Simulation summary

[rev-vdW-DF2] I2MoP2W (space group Pmc21, #26), -1.5% biaxial strain in the (010) plane: volume = 21.6 Å³/atom
[DFT-PBE] BaCuCoAs2 (space group I-4m2), -3% biaxial strain in the (001) plane: volume = 20.5 Å³/atom
[PET-MAD-S 1.6 (machine-learned potential)] O4SiSn (space group P21, #4): volume = 18.0 Å³/atom
[DFT-PBEsol] FeSeTe (space group Pmn21, #31), +1.5% uniaxial strain along [010]: volume = 18.3 Å³/atom
[DFT-PBE] Cr2MgTe4 (space group Fd-3m, #227), at 5 GPa: volume = 25.9 Å³/atom
[PET-OMat-S (machine-learned potential)] Ag3Co3Sn2 (space group P4mm, #99), at 10 GPa: volume = 14.8 Å³/atom
[PET-OMAD-S (machine-learned potential)] RhAuPb4 (space group I422): volume = 23.4 Å³/atom
[DFT-PBE] Nb2Ti2CN3 (space group Cmmm): volume = 10.5 Å³/atom